Calculated properties

crystal & theory & result \\
\hline
Bi2MgO6 (100) covered by SnO2 (100) & r2SCAN+rVV10 with HSE06 band edges & band offset VBM(SnO2) − VBM(Bi2MgO6) 0.05 eV; band offset CBM(SnO2) − CBM(Bi2MgO6) 1.83 eV \\
Y2SiO5 (11-1) covered by As2Te3 (100) & r2SCAN+rVV10 with HSE06 band edges & band offset VBM(As2Te3) − VBM(Y2SiO5) 2.40 eV; band offset CBM(As2Te3) − CBM(Y2SiO5) -3.50 eV \\